Computed values

Q: What does PET-OMAD-S (machine-learned potential) give for PtAg3 (space group P63/mmc) (P63/mmc starting geometry)?
A: The bulk modulus is 126 GPa.

Q: What does HSE06 hybrid DFT give for CsRbPb2Br6 (space group P4/mmm)?
A: The computed direct gap Eg,dir is 2.302 eV.